{"compound": "MoSi2 (C11b) (211) twin boundary with Al on Si sites", "system": "on a Si site at a distance of 2.5 Å from the grain boundary plane, 1 solute atom per 0.85 nm² of boundary", "method": "r2SCAN meta-GGA", "remark": "not checked against measurements", "segregation energy from a substitutional site in bulk MoSi2 (negative if bound) [eV]": -0.15}